Computed values

Compound; System; Method; Remark; Result
rutile-based superlattice of TiO2 and ZrO2 layered parallel to the (101) plane; 2 and 2 cation planes in turn, stress-free, space group P21/c; r2SCAN+rVV10; not checked against measurements; "mean bond distance around Ti 1.959 angstrom; shortest Ti bond length 1.882 angstrom; ECoN(Ti) 5.7; largest titanium shift from the ideal position 0.14 angstrom; mean bond distance around Zr 2.089 angstrom; shortest Zr bond length 2.064 angstrom"
a (101) superlattice of rutile TiO2 and SiO2; 3 and 1 cation planes in turn, stress-free, space group P21/c; r2SCAN+rVV10; not checked against measurements; "mean bond distance around Ti 1.941 angstrom; shortest Ti bond length 1.858 angstrom; ECoN(Ti) 5.9; largest titanium shift from the ideal position 0.17 angstrom; mean bond distance around Si 1.805 angstrom; shortest Si bond length 1.733 angstrom"
a (101) superlattice of rutile TiO2 and SnO2; 1 and 3 cation planes in turn, stress-free, space group Pc; r2SCAN+rVV10; not checked against measurements; "mean bond distance around Ti 1.958 angstrom; shortest Ti bond length 1.879 angstrom; ECoN(Ti) 5.6; largest titanium shift from the ideal position 0.14 angstrom; mean bond distance around Sn 2.057 angstrom; shortest Sn bond length 2.040 angstrom"